clean ruthenium (0001) surface, reaction Ru(chd)(CO)3 → C9H7O3Ru* + H* (by C-H scission; Ru(chd)(CO)3 = tricarbonyl(1,3-cyclohexadiene)ruthenium) at a full inhibitor layer of acetylacetone (enol) (bound by Hacac → C5H7O2* + ½ H2; 2.5 per nm²), surface cell area 1.57 nm², p = 10 Pa / transition-state theory on rev-vdW-DF2//r²SCAN+rVV10 (remark: not checked against measurements; assumes that the H is carried off; the inhibitors move aside, over an unknown barrier; with estimated vibrations) / log10 of the net rate per site in s⁻¹ at 150 °C, ignoring competing reactions -12.7 / log10 of the net rate per site in s⁻¹ at 250 °C, ignoring competing reactions -11.0 / log10 of the net rate per site in s⁻¹ at 350 °C, ignoring competing reactions -9.9
interstitial O near the interface of SiO2 on Si(110), 2.0 Å into the Si from interface 1, bonded to 2 Si at charge 0, Fermi level at the VBM of Si, against O2 molecules / DFT-r2SCAN (remark: one site in one model; not checked against measurements) / ΔH_f (q = 0) -3.36 eV
B-Y co-doped wurtzite AlN with 4.17% B and 4.17% Y on the cation sites, zero stress, one Al44B2Y2N48 special quasirandom structure (SQS) / r²SCAN+rVV10 / mean BEC of N perpendicular to c -2.57 e / Z*_33(N), mean, with axis 3 along c -2.71 e
gas-phase ion-pair formation e⁻ + ZnMe(OPh) → ZnMe⁺ + OPh⁻ + e⁻ / B2GP-PLYP-D3(BJ)//ωB97X-D3(BJ) (remark: not checked against measurements) / thermochemical reaction threshold ΔE(0 K) 8.21 eV
low-density amorphous InGaZnO4 (4.75 g/cm³), O atom (bonded to 2 In and 1 Ga at 1.89 to 2.15 Å), pristine, quenched model 6 / LAK on r²SCAN geometries (remark: such values missed their lab check; a learned potential made the glass) / electric quadrupole coupling constant C_Q of the O-17 nucleus 4.88 MHz
half-monolayer (2×1) phase of O in triply coordinated sites on Mo(110), N atom (bonded to 2 H and C, and to Mo of the surface) of intact adsorbed aniline, areal coverage of 0.89 per square nanometer / r²SCAN ΔSCF on r²SCAN+rVV10 geometries (remark: its lab check passed, but had no case like this) / binding energy E_b of the nitrogen 1s level with respect to the Fermi energy after calibration to one experimental line 400.21 eV
a-InGaZnO (In:Ga:Zn = 2:1:1), Ga atom (bonded to 4 O at 1.80 to 1.95 Å), pristine, quenched model 7 / r²SCAN with semicore states (remark: such values missed their lab check; a learned potential made the glass) / ⁷¹Ga C_Q -25.9 MHz
SiH4 on the (0001) surface of θ-TaN with a full NH layer in the positions of the next N, associative (non-dissociative) adsorption at 1.12 nm⁻² / vdW-DF2 (remark: not checked against measurements; an idealized termination) / adsorption energy E_ads (negative = exothermic) -0.22 eV